{"compound": "SrIn₂S₄ (strontium indium sulfide)", "space_group": "No. 66", "method": "r²SCAN+rVV10 shifted to the HSE06 gap", "refractive index at 589 nm (along a)": 2.56, "refractive index at 589 nm (along b)": 2.36, "refractive index at 589 nm (along c)": 2.35}
{"compound": "C20H23N3O6S2", "space_group": "P1", "method": "r²SCAN+rVV10 shifted to the HSE06 gap", "refractive index at 589 nm (at 45° from b)": 1.72, "refractive index at 589 nm (at 41° from c)": 1.77, "refractive index at 589 nm (at 28° from a)": 3.88}
{"compound": "NaPuF₄", "space_group": "No. 123", "method": "r²SCAN shifted to the HSE06 gap", "refractive index at 589 nm (across c)": 1.54, "refractive index at 589 nm (along c)": 1.52, "measured": "NaPuF4 (phase not stated): refractive index 1.552 (middle principal value)"}
{"compound": "C₁₀H₁₀N₄O", "space_group": "No. 2", "method": "r²SCAN+rVV10 shifted to the HSE06 gap", "refractive index at 589 nm (at 19° from a)": 1.54, "refractive index at 589 nm (at 36° from b)": 1.99, "refractive index at 589 nm (at 56° from b)": 2.21}
{"compound": "Rb₂W₂O₇ (rubidium ditungstate)", "space_group": "No. 14", "method": "r²SCAN shifted to the HSE06 gap", "refractive index at 589 nm (along b)": 2.00, "refractive index at 589 nm (at 11° from a)": 2.03, "refractive index at 589 nm (at 10° from c)": 2.09}
{"compound": "TlH₃F₄", "space_group": "No. 167", "method": "r²SCAN shifted to the HSE06 gap with spin–orbit coupling", "refractive index at 589 nm (across c)": 1.57, "refractive index at 589 nm (along c)": 1.55}
{"compound": "Cs₂Hg₃Ge₂S₈", "space_group": "No. 2", "method": "r²SCAN+rVV10 shifted to the HSE06 gap", "refractive index at 589 nm (at 45° from c)": 2.32, "refractive index at 589 nm (at 28° from a)": 2.43, "refractive index at 589 nm (at 54° from b)": 2.45}
{"compound": "Mg₅Te₄S", "space_group": "No. 119", "method": "r²SCAN+rVV10 shifted to the HSE06 gap", "refractive index at 589 nm (across c)": 2.35, "refractive index at 589 nm (along c)": 2.38}
{"compound": "CaAl₂O₄ (monocalcium aluminate)", "space_group": "No. 14", "method": "r²SCAN shifted to the HSE06 gap", "refractive index at 589 nm (at 13° from a)": 1.65, "refractive index at 589 nm (along b)": 1.66, "refractive index at 589 nm (at 18° from c)": 1.67, "measured": "refractive index 1.643 (at 589 nm, single value)"}
{"compound": "BaZnOSe", "space_group": "No. 156", "method": "r²SCAN shifted to the HSE06 gap", "refractive index at 589 nm (across c)": 2.42, "refractive index at 589 nm (along c)": 2.12}
{"compound": "Ba₂EuB₆O₁₂", "space_group": "No. 148", "method": "r²SCAN shifted to the HSE06 gap", "refractive index at 589 nm (across c)": 1.71, "refractive index at 589 nm (along c)": 1.63}
{"compound": "NaSr₃FeO₆", "space_group": "No. 167", "method": "r²SCAN+U shifted to the HSE06 gap", "refractive index at 589 nm (across c)": 2.41, "refractive index at 589 nm (along c)": 2.40}
{"compound": "LaAcIn₂Se₄", "space_group": "No. 10", "method": "r²SCAN+rVV10 shifted to the HSE06 gap", "refractive index at 589 nm (at 3° from a)": 3.08, "refractive index at 589 nm (along b)": 3.09, "refractive index at 589 nm (nearly perpendicular to the ab plane)": 3.20}
{"compound": "Cs₆Po₂Se", "space_group": "No. 71", "method": "r²SCAN+rVV10 shifted to the HSE06 gap", "refractive index at 589 nm (along a)": 2.11, "refractive index at 589 nm (along b)": 2.12, "refractive index at 589 nm (along c)": 2.11}
{"compound": "Cu2ZrTeSeS", "space_group": "C2/m", "method": "r²SCAN shifted to the HSE06 gap", "refractive index at 589 nm (at 25° from a)": 3.69, "refractive index at 589 nm (along b)": 3.90, "refractive index at 589 nm (at 19° from c)": 4.60}
{"compound": "MgInMoO₄", "space_group": "No. 74", "method": "r²SCAN+U shifted to the HSE06 gap", "refractive index at 589 nm (along a)": 2.07, "refractive index at 589 nm (along b)": 2.13, "refractive index at 589 nm (along c)": 2.06}